First-principles data

1. Si (elemental silicon) (Fd-3m), undissociated screw dislocation with interstitial N at its core,, Burgers vector 1/2⟨110⟩, line along ⟨110⟩, core structure: glide set, reconstructed with a double period, one defect per 15.4 Å of line: HSE06 on r2SCAN geometries (remark: the same calculation in r2SCAN missed its lab check) dislocation binding energy for a Fermi level 0.22 eV above the valence band maximum, positive if attractive 1.78 eV, dislocation binding energy for a Fermi level 0.95 eV above the valence band maximum, positive if attractive 2.05 eV